Q: What does r2SCAN+rVV10 give for Zr2MnK2Te6 (space group C2/m, No. 12)?
A: The mean electron effective mass is 0.98 m_e.